DFT results

* wurtzite gallium nitride [P63mc], vacancy-mediated O diffusion on the N sublattice, path: the lowest for long-range travel within one plane, charge +2: DFT-r2SCAN (remark: the pair may not be bound; a rival form or path lies close; not checked against measurements) activation energy for migration under hydrostatic strain, volume change -1.5% 4.116 eV, activation energy for migration under hydrostatic strain, volume change +1.5% 3.886 eV, migration energy at -2% biaxial strain in the (001) plane 4.140 eV, minimum hopping barrier among orientations at ε = -1% under uniaxial stress σ ∥ [100] 4.023 eV, minimum hopping barrier among orientations at ε = +1% under uniaxial stress σ ∥ [100] 3.962 eV
* beta-Si3N4 [P63/m], P migration by the interstitial mechanism, path: the lowest for long-range travel along one line, charge +1: DFT-r2SCAN (remark: a rival form or path lies close; a doubtful electronic state; not checked against measurements) activation energy for migration under hydrostatic strain, volume change -1.5% 0.205 eV, activation energy for migration under hydrostatic strain, volume change +1.5% 0.216 eV, migration energy at +2% biaxial strain in the (001) plane 0.182 eV, minimum hopping barrier among orientations at ε = +1% under uniaxial stress σ ∥ [100] 0.207 eV
* cubic yttrium oxide [Ia-3], Li interstitial migration, path: the lowest for long-range travel, charge +1: DFT-r2SCAN (remark: not checked against measurements) activation energy for migration under hydrostatic strain, volume change -1.5% 0.789 eV, activation energy for migration under hydrostatic strain, volume change +1.5% 0.865 eV, lowest migration barrier over all orientations under -2% biaxial strain in the (001) plane 0.751 eV, lowest migration barrier over all orientations under +2% biaxial strain in the (001) plane 0.869 eV, minimum hopping barrier among orientations at ε = -1% under uniaxial stress σ ∥ [110] 0.811 eV, minimum hopping barrier among orientations at ε = +1% under uniaxial stress σ ∥ [110] 0.841 eV
* cubic scandium oxide [Ia-3], B interstitial migration, path: the lowest for long-range travel, charge +3: DFT-r2SCAN (remark: a rival form or path lies close; not checked against measurements) activation energy for migration under hydrostatic strain, volume change -1.5% 2.193 eV, activation energy for migration under hydrostatic strain, volume change +1.5% 2.273 eV, lowest migration barrier over all orientations under -2% biaxial strain in the (001) plane 1.999 eV, lowest migration barrier over all orientations under +2% biaxial strain in the (001) plane 2.076 eV, minimum hopping barrier among orientations at ε = -1% under uniaxial stress σ ∥ [110] 2.154 eV, minimum hopping barrier among orientations at ε = +1% under uniaxial stress σ ∥ [110] 2.235 eV
* 3C-silicon carbide [F-43m], Ti interstitial migration, path: the lowest for long-range travel, charge +4: DFT-r2SCAN (remark: not checked against measurements) activation energy for migration under hydrostatic strain, volume change -1.5% 3.495 eV, activation energy for migration under hydrostatic strain, volume change +1.5% 3.470 eV, lowest migration barrier over all orientations under -2% biaxial strain in the (001) plane 3.473 eV, lowest migration barrier over all orientations under +2% biaxial strain in the (001) plane 3.431 eV, minimum hopping barrier among orientations at ε = -1% under uniaxial stress σ ∥ [110] 3.403 eV, minimum hopping barrier among orientations at ε = +1% under uniaxial stress σ ∥ [110] 3.392 eV
* monoclinic IGZO (InGaZnO4) [P2/m], Fe interstitial migration, with its cations ordered, path: the lowest for long-range travel along one line, charge +2: DFT-r2SCAN (remark: a rival form or path lies close; the supercell may bias an open shell's anisotropy; a doubtful electronic state; not checked against measurements) activation energy for migration under hydrostatic strain, volume change -1.5% 0.588 eV, activation energy for migration under hydrostatic strain, volume change +1.5% 0.699 eV, migration energy at -2% biaxial strain in the (001) plane 0.532 eV, migration barrier E_m, uniaxially stressed along [100] to -1% strain 0.678 eV, migration barrier E_m, uniaxially stressed along [100] to +1% strain 0.611 eV
* α-quartz silica [P3221], S interstitial migration, path: the lowest for long-range travel along one line, charge 0: DFT-r2SCAN (remark: a rival form or path lies close; not checked against measurements) activation energy for migration under hydrostatic strain, volume change -1.5% 0.905 eV, activation energy for migration under hydrostatic strain, volume change +1.5% 0.953 eV, migration energy at -2% biaxial strain in the (001) plane 0.934 eV, migration energy at +2% biaxial strain in the (001) plane 0.933 eV, minimum hopping barrier among orientations at ε = -1% under uniaxial stress σ ∥ [100] 0.900 eV, minimum hopping barrier among orientations at ε = +1% under uniaxial stress σ ∥ [100] 0.926 eV
* face-centered cubic iridium, vacancy-mediated Au diffusion on the Ir sublattice, path: the lowest for long-range travel: DFT-PBEsol (remark: this method missed its lab check) activation energy for migration under hydrostatic strain, volume change -1.5% 2.988 eV, activation energy for migration under hydrostatic strain, volume change +1.5% 2.746 eV, lowest migration barrier over all orientations under -2% biaxial strain in the (111) plane 2.968 eV, lowest migration barrier over all orientations under +2% biaxial strain in the (111) plane 2.533 eV, minimum hopping barrier among orientations at ε = -1% under uniaxial stress σ ∥ [100] 2.805 eV, minimum hopping barrier among orientations at ε = +1% under uniaxial stress σ ∥ [100] 2.683 eV
* w-aluminum nitride, vacancy-mediated B diffusion on the Al sublattice, path: the lowest for long-range travel within one plane, charge -3: DFT-r2SCAN (remark: a rival form or path lies close; not checked against measurements) activation energy for migration under hydrostatic strain, volume change -1.5% 1.988 eV, activation energy for migration under hydrostatic strain, volume change +1.5% 1.959 eV, migration energy at -2% biaxial strain in the (001) plane 1.897 eV, minimum hopping barrier among orientations at ε = -1% under uniaxial stress σ ∥ [100] 1.965 eV, minimum hopping barrier among orientations at ε = +1% under uniaxial stress σ ∥ [100] 1.972 eV
* anatase titanium dioxide [I41/amd], Mn interstitial migration, path: the lowest for long-range travel, charge +3: DFT-r2SCAN (remark: the supercell may bias an open shell's anisotropy; not checked against measurements) activation energy for migration under hydrostatic strain, volume change -1.5% 0.985 eV, activation energy for migration under hydrostatic strain, volume change +1.5% 0.931 eV, migration energy at -2% biaxial strain in the (001) plane 0.852 eV, migration energy at +2% biaxial strain in the (001) plane 1.059 eV, minimum hopping barrier among orientations at ε = -1% under uniaxial stress σ ∥ [100] 0.869 eV, minimum hopping barrier among orientations at ε = +1% under uniaxial stress σ ∥ [100] 0.916 eV
* HfZrO4 [Pc], Cr migration by the interstitial mechanism, an ordered alloy, path: the lowest for long-range travel along one line, charge +3: DFT-r2SCAN (remark: a rival form or path lies close; the supercell may bias an open shell's anisotropy; not checked against measurements) activation energy for migration under hydrostatic strain, volume change -1.5% 3.317 eV, activation energy for migration under hydrostatic strain, volume change +1.5% 3.456 eV, migration energy at -2% biaxial strain in the (001) plane 3.246 eV, migration energy at +2% biaxial strain in the (001) plane 3.573 eV, migration barrier E_m, uniaxially stressed along [100] to -1% strain 3.334 eV, migration barrier E_m, uniaxially stressed along [100] to +1% strain 3.449 eV
* zinc-blende GaSb [F-43m], O migration by the interstitial mechanism, path: the lowest for long-range travel, charge 0: DFT-r2SCAN (remark: not checked against measurements) activation energy for migration under hydrostatic strain, volume change -1.5% 1.293 eV, activation energy for migration under hydrostatic strain, volume change +1.5% 1.292 eV, lowest migration barrier over all orientations under -2% biaxial strain in the (001) plane 1.236 eV, lowest migration barrier over all orientations under +2% biaxial strain in the (001) plane 1.254 eV, minimum hopping barrier among orientations at ε = -1% under uniaxial stress σ ∥ [110] 1.291 eV, minimum hopping barrier among orientations at ε = +1% under uniaxial stress σ ∥ [110] 1.310 eV
* ZB gallium arsenide, vacancy-mediated P diffusion on the As sublattice, path: the lowest for long-range travel, charge -1: DFT-r2SCAN (remark: a rival form or path lies close; this method missed its lab check) activation energy for migration under hydrostatic strain, volume change -1.5% 2.451 eV, activation energy for migration under hydrostatic strain, volume change +1.5% 2.314 eV, lowest migration barrier over all orientations under -2% biaxial strain in the (001) plane 2.514 eV, lowest migration barrier over all orientations under +2% biaxial strain in the (001) plane 2.196 eV, minimum hopping barrier among orientations at ε = -1% under uniaxial stress σ ∥ [110] 2.367 eV, minimum hopping barrier among orientations at ε = +1% under uniaxial stress σ ∥ [110] 2.315 eV